{"compound": "Sr₈O₉", "space_group": "C2/c", "system": "(203̄) facet", "method": "r2SCAN", "surface energy [J m⁻²]": 0.86}